DFT results

Within PBEsol, Sr2MgSO6 (Fm-3m) is found to have a calculated maximum bandgap in the neighbourhood of the Fermi energy of 2.227 eV and a calculated electronic gap between occupied and empty levels of 2.227 eV.
MgSnF6 (R-3, no. 148) was studied in HSE06, where its ΔHf equals -3.04 eV per atom.
Within SevenNet-0 (machine-learned potential), a neutral missing tungsten atom (VW) (site 2 of 8) in Ta3NbW8 (P3m1, no. 156) (36-atom cell, chemical potentials of the pure elements) is found to have a formation energy E_f of 3.45 eV.
Within PBEsol, Cu substituting for Ag in SrAgAl6 (P4/mmm) (1 in 4) is found to have a D(E) averaged from about 0.4 eV below to about 0.4 eV above EF of 0.269 states/eV per atom.